Simulation summary

r²SCAN gives Ga<sub>5</sub>Ru<sub>6</sub>Fe (space group Cmmm) an average Bader charge of Fe of 0.61 e, an average Bader charge of Ru of -0.55 e and an average Bader charge of Ga of 0.53 e.
r²SCAN+rVV10 gives BiNa<sub>2</sub>K<sub>4</sub>Sb (space group P-6m2) an average Bader charge of K of 0.71 e, an average Bader charge of Na of 0.75 e, an average Bader charge of Bi of -2.14 e and an average Bader charge of Sb of -2.18 e.
r²SCAN gives Ga<sub>2</sub>MnTi<sub>2</sub> (space group P4/mbm) an average Bader charge of Ti of 1.21 e, an average Bader charge of Mn of 0.04 e and an average Bader charge of Ga of -1.23 e.
r²SCAN predicts that NiCu4Zn15 (space group P4/mmm) has an average Bader charge of Ni of -0.29 e, an average Bader charge of Cu of -0.19 e and an average Bader charge of Zn of 0.07 e.
r²SCAN+rVV10 gives C<sub>14</sub>H<sub>34</sub>CuN<sub>4</sub>O<sub>18</sub>S<sub>2</sub> (space group P-1) an average Bader charge of N of -1.36 e, an average Bader charge of H of 0.47 e, an average Bader charge of Cu of 1.32 e, an average Bader charge of C of 0.27 e, an average Bader charge of O of -1.33 e and an average Bader charge of S of 4.07 e.
r²SCAN gives GaCrNb<sub>6</sub> (space group Pm-3) an average Bader charge of Nb of 0.23 e, an average Bader charge of Cr of -0.35 e and an average Bader charge of Ga of -1.01 e.
r²SCAN predicts that Pd<sub>6</sub>Y<sub>2</sub>B (space group R-3m) has an average Bader charge of Y of 1.79 e, an average Bader charge of Pd of -0.62 e and an average Bader charge of B of 0.14 e.
r²SCAN predicts that CuSrP<sub>2</sub>O<sub>7</sub> (space group P2<sub>1</sub>/c) has an average Bader charge of Sr of 1.72 e, an average Bader charge of Cu of 1.29 e, an average Bader charge of P of 3.87 e and an average Bader charge of O of -1.54 e.
r²SCAN+rVV10 gives InBi<sub>2</sub>Tl<sub>3</sub>Te<sub>6</sub> (space group C2/m) an average Bader charge of Tl of 0.44 e, an average Bader charge of Bi of 0.82 e, an average Bader charge of In of 0.92 e and an average Bader charge of Te of -0.65 e.
r²SCAN gives AgRhLa<sub>2</sub> (space group P2<sub>1</sub>/m) an average Bader charge of La of 1.30 e, an average Bader charge of Rh of -1.59 e and an average Bader charge of Ag of -1.00 e.
r²SCAN gives Cr<sub>2</sub>Ag<sub>2</sub>O<sub>7</sub> (space group P-1) an average Bader charge of Ag of 0.88 e, an average Bader charge of Cr of 2.17 e and an average Bader charge of O of -0.87 e.
r²SCAN gives ZnMg<sub>3</sub>O<sub>4</sub> (space group Pmmm) an average Bader charge of Mg of 1.75 e, an average Bader charge of Zn of 1.31 e and an average Bader charge of O of -1.64 e.
r²SCAN+rVV10 predicts that AlSO2Cl3 (space group P-1) has an average Bader charge of Al of 2.53 e, an average Bader charge of S of 2.29 e, an average Bader charge of Cl of -0.63 e and an average Bader charge of O of -1.47 e.
r²SCAN gives InMg<sub>3</sub>Sc<sub>4</sub> (space group R-3m) an average Bader charge of Sc of 1.08 e, an average Bader charge of Mg of -0.49 e and an average Bader charge of In of -2.84 e.
r²SCAN+rVV10 gives SrTlPS<sub>4</sub> (space group Pnma) an average Bader charge of Tl of 0.67 e, an average Bader charge of Sr of 1.57 e, an average Bader charge of P of 1.57 e and an average Bader charge of S of -0.95 e.
r²SCAN gives Pt<sub>2</sub>CaSi (space group Pnma) an average Bader charge of Ca of 1.41 e, an average Bader charge of Pt of -1.08 e and an average Bader charge of Si of 0.75 e.